| Compound | Symmetry | Theory | Remark | Highest optical phonon frequency at Γ [cm⁻¹] |
|---|---|---|---|---|
| BiTlTe2 | R-3m | PBEsol | without LO-TO splitting | 115 |